Computed values

The reaction TiCl4* → Ti vacancy + TiCl4(g) at a top Ti atom (originally bonded to 4 O and 2 F) on fluorinated anatase TiO2(101) with an F coverage of 10.3 nm⁻² (1.16 nm² supercell) was studied in rev-vdW-DF2//r2SCAN+rVV10 (remark: not checked against measurements; a state may be metastable), where its desorption energy of the etch product equals 1.61 eV.
Within r2SCAN, orthorhombic Pca2₁ HfO2 ((001)-oriented film, ε = +2% (biaxial), monodomain, x1 along the long cell axis, x3 along P referenced to fluorite) (remark: not checked against measurements) is found to have an elastic constant C44 of 91 GPa, an elastic constant C55 of 69 GPa and an elastic constant C66 of 111 GPa.
Within LAK with a full core hole on r2SCAN geometries, a random O atom in amorphous InGaO_x (In/Ga = 1/1) (defect-free) (remark: such values missed their lab check; a learned potential made the glass) is found to have an onset of the O K-edge absorption (where the cross-section reaches 0.25 Mb, with 1 eV broadening, calibrated to ZnO's measured peak, mean over 32 sites) of 532.01 eV, an onset of the O K-edge absorption (where the cross-section reaches 0.25 Mb, with 1 eV broadening, calibrated to ZnO's measured peak, lowest of 32 sites) of 530.95 eV, an onset of the O K-edge absorption (where the cross-section reaches 0.25 Mb, with 1 eV broadening, calibrated to ZnO's measured peak, highest of 32 sites) of 532.84 eV, a scatter (1σ) of the onset of the O K-edge absorption (over 32 sites) of 0.49 eV, an onset of the O K-edge absorption (where the cross-section reaches 0.25 Mb, with 1 eV broadening, calibrated to ZnO's measured peak, mean over the 7 sites where it's bonded to 2 In and 1 Ga) of 531.72 eV and an onset of the O K-edge absorption (where the cross-section reaches 0.25 Mb, with 1 eV broadening, calibrated to ZnO's measured peak, mean over the 6 sites where it's bonded to 2 In and 2 Ga) of 532.34 eV.
O adlayer on IrSi(011) with Si termination, indexed with b < a < c (supercell area of 1.57 nm²) was studied in RPBE//rev-vdW-DF2 (remark: not checked against measurements; the surface itself rearranges; may be far too high, as forms that rebuild the surface were set aside), where its mean formation energy per adsorbate (14.0 per nm², against O2(g)) equals -1.88 eV and its mean formation energy per adsorbate (14.6 per nm², against O2(g)) equals -1.77 eV.